[DFT (r2SCAN)] YRu3Si2 (P6/mmm): ρ = 7.77 g/cc, decomposition energy (negative if stable) = 113 meV/atom, energy of cohesion = 6.09 eV atom⁻¹, D(EF) = 0.59 per eV per atom
[r2SCAN+U] FeCr(PO4)2 (P21/m): ρ = 3.73 g/cc, decomposition energy (negative if stable) = 17 meV/atom
[DFT (r2SCAN)] In24HfSi23O72 (P312), no spin: ρ = 4.85 g/cc, energy of cohesion = 5.51 eV atom⁻¹
[DFT (r2SCAN)] monoclinic Sc4Rh2In5 (P2/m): ρ = 6.87 g/cc, decomposition energy (negative if stable) = 24 meV/atom, energy of cohesion = 4.22 eV atom⁻¹, D(EF) = 0.51 per eV per atom